Simulation summary

crystal  system  functional  remark  result
Zn$_{2}$SnO$_{4}$ (P$_{4122}$) with 12.5% of the Zn sites occupied by Hf (3.1×10²¹ cm⁻³)  uncharged dopants in a regular array, each next to 6 oxygen atoms, r2SCAN lattice as before doping, point symmetry 1 at the dopant, SOC ignored  HSE06 on r2SCAN geometries  not checked against measurements; another form is close in energy, and other methods may prefer it  calculated energy gap between the highest occupied and lowest unoccupied bands of the doped cell on the k-point mesh 1.198 eV
cleavage of the Ge-Ge linkage in the Ge cluster model GeH(GeH$_{3}$)$_{2}$-GeH$_{3}$ by aqueous F⁻ together with NH$_{4}$⁺  microsolvated by 3 additional H2O, c(preassociated etchant) = 1 mol/L, direct path without an adduct  ωB97M-V/C-PCM//B3LYP-D4  this method missed its lab check; no saddle was found, so a constrained structure stands in for it; in ωB97M-V/SMD it lies below a neighboring minimum, so is no barrier from that side  free energy ΔG at 25 °C of the first activated complex, in which Ge-F forms as Ge-Ge breaks, taking the separated reactants as zero 151.0 kJ/mol
2H-aluminum nitride  substitutional S on the N site adjacent to substitutional Zr on the Al site ($\mathrm{S_{N}}$–$\mathrm{Zr_{Al}}$), charge 0, spin 1, about C3v symmetry, nucleus: Al with 4 N at 1.87 to 1.96 Å, 2.76 Å from the atom with the most spin, mean of 3 alike  HSE06  the isotropic part lacks core polarization  smallest-magnitude principal component of A(²⁷Al) 0.49 MHz; principal ²⁷Al hyperfine coupling of second-largest magnitude 0.85 MHz; aluminum-27 A-tensor principal value with the largest magnitude 2.58 MHz
Te-doped GaP (F-43m, 6.25% of P sites substituted, 1.5×10²¹ cm⁻³)  periodically repeated neutral dopants, lattice constants fixed at the undoped r2SCAN values, no SOC  LAK on r2SCAN geometries  the same calculation in HSE06 missed its lab check; the sampled k-points may miss some valleys  optical effective mass for the same electron doping modelled by a uniform neutralising background instead of dopants 0.431 mₑ; unscreened Drude plasma energy with the dopants replaced by jellium at the same free-electron density 2.22 eV